compound	space group	functional	average volume per atom [Å³/atom]
La2Pd2Te	P4/mbm	r2SCAN+rVV10	24.6
GaCe2LiS5	Cmc21	DFT-r2SCAN	21.1